[PBEsol] Au1 Ge1 In1 S2 Se2 (space group C2, No. 5), superlattice, 3/3 stacking: calculated band gap = 0.61 eV